Simulation summary

PdRb₂Cl₂FBr (No. 38) by GGA-PBEsol (remark: doubtful: the cell and its end members may not have kept one structure) → alloy formation enthalpy from the Amm2 parent compounds Rb₂PdF₃Br and Rb₂PdCl₃Br 8.472 meV/atom